| compound | symmetry | system | method | remark | result |
|---|---|---|---|---|---|
| precursor complex in the gas-phase ligand metathesis of NbI5 with SiH(CH3)3 giving NbHI4 and SiI(CH3)3 | - | spin singlet | ωB97X-D3(BJ) | - | Si–I distance (bond formed in the reaction) 3.83 Å; Mayer bond order for the silicon–iodine bond established in the course of the reaction 0.02 |
| amorphous In-Ga-Zn oxide (In:Ga:Zn = 4:1:1) | - | Zn atom (neighbours O at 1.87, 1.94, 1.98 and 2.01 Å; nearest metal In at 3.05 Å; 2.19 Å from the defect) at an O vacancy (charge +2; the missing O was bonded to 2 In, 1 Ga and 1 Zn; nearest metals Zn at 2.2 Å, Ga at 2.3 Å, In at 2.5 Å, In at 2.5 Å and Ga at 3.2 Å) | r²SCAN | not checked against measurements; a learned potential made the glass; includes a lasting rearrangement of the glass; without the cell's charged background, about 0.2 eV higher per unit of positive charge; with the core hole its sign may differ | initial-state zinc 1s core-electron binding energy minus its mean value in the film without defects 0.06 eV; initial-state chemical shift of the Zn 1s XPS binding energy from the same atom's defect-free value -0.45 eV |
| ZrSi2 (zirconium disilicide) | Cmcm | self-supporting film (orientation (010), thickness 3.96 nm), 26 atomic planes, Si termination top and bottom, bulk-truncated d12(Si–Zr) = 2.14 Å, 300 K, I ∥ [100] | PBEsol on rescaled r²SCAN geometries | not checked against measurements | ballistic conductance normalised to width 16.9 G₀/nm; area-normalized ballistic conductance 0.333 ×10¹⁵ S/m²; conductance per unit cross section relative to bulk in the ballistic limit 0.979; relative conductivity σ/σ_bulk (constant-τ approximation, same τ for both) 0.799 |
| CuAu-type In0.5Ga0.5As | - | substitutional silver on the gallium site (AgGa), In and Ga in alternate (001) planes (the real alloy is mostly random), charge 0, atom: Ag with 4 As at 2.55 to 2.56 Å, part of the defect | r²SCAN | the ground state's spin is unsure | ground-state Bader charge of Ag 0.11 e |
| H substituting for one Cu atom at a depth of 2.5 Å in Cu(110) | - | H off-centre in the vacancy, vacancy formation energy included | RPBE on rescaled rev-vdW-DF2 geometries | the same calculation in rev-vdW-DF2 missed its lab check on pure metals | E_f(H_Cu) with μ_H = ½ E(H2, g) and μ_Cu from bulk Cu 1.23 eV; solute segregation energy (zero at the corresponding site 3.7 Å deep, negative where this site is more stable) -0.08 eV |
| polar orthorhombic (Pca21) Hf0.5Zr0.5O2 | - | (011) film at -1% biaxial strain, one quasi-random Hf16Zr16O64 cell, uniform polarization reversal through the tetragonal structure | DFT-LDA | the same calculation in r2SCAN+rVV10 missed its lab check; real films switch at far lower fields | ideal coercive field from the steepest point of the switching energy profile, forward 14.3 MV/cm; intrinsic coercive field from the maximum slope of the switching path, backward 14.3 MV/cm |
| amorphous In-Ga-Zn oxide (In:Ga:Zn = 2:3:1) | - | Zn atom (bonded to 4 O; 3.35 Å from the defect) at an O vacancy with one H 5.5 Å away (charge +1; as H on metal; the missing O was bonded to 1 In and 2 Ga; the metals nearest to the vacant site are Ga at 1.8 Å, Ga at 2.1 Å, In at 2.3 Å, Ga at 2.8 Å and Ga at 3.3 Å) | HSE06 on r²SCAN geometries | such values missed their lab check; a learned potential made the glass | C_Q(⁶⁷Zn) -22.7 MHz |
| amorphous In-Ga-Zn-O (In:Ga:Zn = 4:2:3) | - | O atom (bonded to 2 In and 1 Ga; 3.60 Å from the defect) at an O vacancy with one H 3.7 Å away (charge -1; as H on metal; the missing O was bonded to 1 In, 1 Ga and 2 Zn; the metals nearest to the vacant site are Zn at 1.6 Å, In at 2.0 Å, In at 2.2 Å, Zn at 2.3 Å and Ga at 3.0 Å) | r²SCAN | such values missed their lab check; a learned potential made the glass; it may ionize in a larger cell; metals trap two of the electrons, and in HSE06 such forms are almost never as stable as charge +1; the sign means little, as η is near 1 | electric quadrupole coupling constant C_Q of the O-17 nucleus -5.14 MHz; ηQ 0.97 |